Compound & Space group & System & Functional & Remark & Result \\
\hline
IrAl & Pm-3m & O migration by the interstitial mechanism & r2SCAN + harmonic transition-state theory & not checked against measurements; the real crystal is probably full of vacancies, unlike this ideal one; most of the impurity would be trapped at vacancies, so a measured diffusivity would be lower & log₁₀ D (D in m²/s) at 100 °C -10.0; log₁₀ D (D in m²/s) at 400 °C -8.7; log₁₀ D (D in m²/s) at 800 °C -8.0; apparent activation energy of the diffusion coefficient at 400 °C 0.22 eV; log10 of the diffusion pre-exponential factor D$_{0}$ (m²/s) at 400 °C -7.0 \\
titanium disilicide & Fddd & F hopping between interstitial positions, with a the shortest axis and c the longest, in the fastest direction, along [100] & r2SCAN + harmonic transition-state theory & not checked against measurements; most of the impurity would be trapped at vacancies, so a measured diffusivity would be lower & log₁₀ D (D in m²/s) at 100 °C -11.4; log₁₀ D (D in m²/s) at 400 °C -9.5; log₁₀ D (D in m²/s) at 800 °C -8.6; apparent activation energy of the diffusion coefficient at 400 °C 0.32 eV; log10 of the diffusion pre-exponential factor D$_{0}$ (m²/s) at 400 °C -7.1 \\
copper dialuminide & I4/mcm & S hopping between interstitial positions, in the slowest direction, within the (001) plane & r2SCAN+rVV10 + harmonic transition-state theory on rescaled r2SCAN geometries and vibrations & not checked against measurements; most of the impurity would be trapped at vacancies, so a measured diffusivity would be lower & log₁₀ D (D in m²/s) at 100 °C -34.5; log₁₀ D (D in m²/s) at 400 °C -21.7; log₁₀ D (D in m²/s) at 800 °C -15.8; apparent activation energy of the diffusion coefficient at 400 °C 2.13 eV; log10 of the diffusion pre-exponential factor D$_{0}$ (m²/s) at 400 °C -5.8 \\
wolfram & Pm-3n & H hopping between interstitial positions, no tunneling & r2SCAN + harmonic transition-state theory & this method missed its lab check on activation energies & log₁₀ D (D in m²/s) at 100 °C -10.6; log₁₀ D (D in m²/s) at 400 °C -8.8; log₁₀ D (D in m²/s) at 800 °C -8.0; apparent activation energy of the diffusion coefficient at 400 °C 0.29 eV; log10 of the diffusion pre-exponential factor D$_{0}$ (m²/s) at 400 °C -6.6 \\
TaN & P-62m & O migration by the interstitial mechanism, on the way O takes a site of N and pushes that atom out, in the fastest direction, along [001] & RPBE + harmonic transition-state theory on rescaled r2SCAN geometries and vibrations & not checked against measurements; a lower path may have been missed & log₁₀ D (D in m²/s) at 100 °C -65.0; log₁₀ D (D in m²/s) at 400 °C -38.4; log₁₀ D (D in m²/s) at 800 °C -26.0; apparent activation energy of the diffusion coefficient at 400 °C 4.43 eV; log10 of the diffusion pre-exponential factor D$_{0}$ (m²/s) at 400 °C -5.2 \\
iridium & Fm-3m & S hopping between interstitial positions & PBEsol + harmonic transition-state theory on rescaled r2SCAN geometries and vibrations & not checked against measurements; the small cell strains the interstitial, raising its energy; the small cell strains the saddle, raising its energy; most of the impurity would be trapped at vacancies, so a measured diffusivity would be lower & log₁₀ D (D in m²/s) at 100 °C -33.0; log₁₀ D (D in m²/s) at 400 °C -21.1; log₁₀ D (D in m²/s) at 800 °C -15.5; apparent activation energy of the diffusion coefficient at 400 °C 1.99 eV; log10 of the diffusion pre-exponential factor D$_{0}$ (m²/s) at 400 °C -6.2 \\
titanium monosilicide & Pnma & O hopping between interstitial positions, in the slowest direction, along [001] & PBEsol + harmonic transition-state theory on rescaled r2SCAN geometries and vibrations & not checked against measurements; most of the impurity would be trapped at vacancies, so a measured diffusivity would be lower & log₁₀ D (D in m²/s) at 100 °C -25.0; log₁₀ D (D in m²/s) at 400 °C -16.7; log₁₀ D (D in m²/s) at 800 °C -12.9; apparent activation energy of the diffusion coefficient at 400 °C 1.37 eV; log10 of the diffusion pre-exponential factor D$_{0}$ (m²/s) at 400 °C -6.4 \\
Cu & Fm-3m & Cl migration by the interstitial mechanism & r2SCAN+rVV10 + harmonic transition-state theory on rescaled r2SCAN geometries and vibrations & not checked against measurements; the small cell strains the interstitial, raising its energy; the small cell strains the saddle, raising its energy; most of the impurity would be trapped at vacancies, so a measured diffusivity would be lower & log₁₀ D (D in m²/s) at 100 °C -11.2; log₁₀ D (D in m²/s) at 400 °C -9.1; log₁₀ D (D in m²/s) at 800 °C -8.1; apparent activation energy of the diffusion coefficient at 400 °C 0.34 eV; log10 of the diffusion pre-exponential factor D$_{0}$ (m²/s) at 400 °C -6.5 \\
OsAl & Pm-3m & N migration by the interstitial mechanism & RPBE + harmonic transition-state theory on rescaled r2SCAN geometries and vibrations & not checked against measurements & log₁₀ D (D in m²/s) at 100 °C -26.5; log₁₀ D (D in m²/s) at 400 °C -17.4; log₁₀ D (D in m²/s) at 800 °C -13.1; apparent activation energy of the diffusion coefficient at 400 °C 1.53 eV; log10 of the diffusion pre-exponential factor D$_{0}$ (m²/s) at 400 °C -5.9 \\
an extra H atom in amorphous Cu50Zr50 & - & mean over cells, no tunneling & PBEsol + harmonic transition-state theory on rescaled r2SCAN geometries and vibrations & the same calculation in r2SCAN missed its lab check on diffusion barriers; for H in metallic glasses such barriers are mostly above the measured ones; a learned potential made the glass; may be off by several orders of magnitude & log10 diffusivity (m²/s, 25 °C) -15.7; log10 diffusivity (m²/s, 100 °C) -13.8; log10 diffusivity (m²/s, 400 °C) -10.5 \\
iridium dioxide & P4$_{2}$/mnm & F hopping between interstitial positions, in the fastest direction, along [001] & r2SCAN + harmonic transition-state theory & not checked against measurements; most of the impurity would be trapped at vacancies, so a measured diffusivity would be lower & log₁₀ D (D in m²/s) at 100 °C -11.1; log₁₀ D (D in m²/s) at 400 °C -8.9; log₁₀ D (D in m²/s) at 800 °C -7.9; apparent activation energy of the diffusion coefficient at 400 °C 0.37 eV; log10 of the diffusion pre-exponential factor D$_{0}$ (m²/s) at 400 °C -6.2 \\
NbC & Fm-3m & H migration by the interstitial mechanism, no tunneling & r2SCAN + harmonic transition-state theory & not checked against measurements; the barrier differs much at the rougher settings that chose the path; most of the impurity would be trapped at vacancies, so a measured diffusivity would be lower & log₁₀ D (D in m²/s) at 100 °C -12.6; log₁₀ D (D in m²/s) at 400 °C -9.8; log₁₀ D (D in m²/s) at 800 °C -8.4; apparent activation energy of the diffusion coefficient at 400 °C 0.48 eV; log10 of the diffusion pre-exponential factor D$_{0}$ (m²/s) at 400 °C -6.2 \\
titanium monoaluminide & P4/mmm & O hopping between interstitial positions, in the fastest direction, nearly isotropic & PBEsol + harmonic transition-state theory on rescaled r2SCAN geometries and vibrations & not checked against measurements; run without spin, though r2SCAN would give the crystal moments; a lower path may have been missed; reaching this path from the most stable site may cost more & log₁₀ D (D in m²/s) at 100 °C -22.6; log₁₀ D (D in m²/s) at 400 °C -15.3; log₁₀ D (D in m²/s) at 800 °C -11.8; apparent activation energy of the diffusion coefficient at 400 °C 1.22 eV; log10 of the diffusion pre-exponential factor D$_{0}$ (m²/s) at 400 °C -6.1 \\
hafnium metal & P6$_{3}$/mmc & H hopping between interstitial positions, no tunneling, in the slowest direction, nearly isotropic & PBEsol + harmonic transition-state theory on rescaled r2SCAN geometries and vibrations & the same calculation in r2SCAN missed its lab check on activation energies & log₁₀ D (D in m²/s) at 100 °C -12.8; log₁₀ D (D in m²/s) at 400 °C -9.9; log₁₀ D (D in m²/s) at 800 °C -8.6; apparent activation energy of the diffusion coefficient at 400 °C 0.48 eV; log10 of the diffusion pre-exponential factor D$_{0}$ (m²/s) at 400 °C -6.3 \\
vanadium mononitride & P-6m2 & H hopping between interstitial positions, no tunneling, in the slowest direction, within the (001) plane & r2SCAN+rVV10 + harmonic transition-state theory on rescaled r2SCAN geometries and vibrations & not checked against measurements & log₁₀ D (D in m²/s) at 100 °C -31.3; log₁₀ D (D in m²/s) at 400 °C -19.8; log₁₀ D (D in m²/s) at 800 °C -14.5; apparent activation energy of the diffusion coefficient at 400 °C 1.91 eV; log10 of the diffusion pre-exponential factor D$_{0}$ (m²/s) at 400 °C -5.5 \\